First-principles data

AgInSSe (Cc) | PBE (remark: doubtful: it includes the strain energy of another functional's geometry) | formation energy per atom -0.42 eV per atom
GeSSe7Sn3, two-dimensional crystal | r2SCAN | valence band maximum below the vacuum level 6.19 eV